ZrCo2Sb in P63/mmc
functional: PBEsol+DMFT
largest screened d-shell local moment in the paramagnetic phase: 0.248 Bohr magnetons
maximum equal-time d-shell moment: 1.406 Bohr magnetons
ratio of the quasiparticle effective mass to the band mass: 1.447